First-principles data

crystal, symmetry, theory, density of states N(E) averaged over approximately EF ± 0.4 eV [states/eV per atom]
Nb3CN2, P-6m2, LDA, 0.421